First-principles data

In(TeO$_{3}$)F [No. 14] / r2SCAN+rVV10 / C$_{44}$ 38.2 GPa / C$_{55}$ 13.9 GPa / C$_{66}$ 10.5 GPa / C$_{15}$ 8.6 GPa / C$_{25}$ 18.7 GPa / C$_{35}$ 15.1 GPa
Ta5W4Au [P4/mmm] / r2SCAN meta-GGA / Ta 5d orbital occupancy per atom 4.0 / occupied Ta 5d band centre relative to E$_{F}$ -2.36 eV / W 5d orbital occupancy per atom 5.0 / occupied W 5d band centre relative to E$_{F}$ -2.19 eV / Au 5d orbital occupancy per atom 9.4 / occupied Au 5d band centre relative to E$_{F}$ -5.64 eV
CsTlMn$_{2}$Br$_{6}$ [No. 15] / r2SCAN+U+rVV10 / theoretical energy gap 3.79 eV
K3NpO2F5 [I41/a] / r2SCAN+U / net spin moment 0.09 μ_B/atom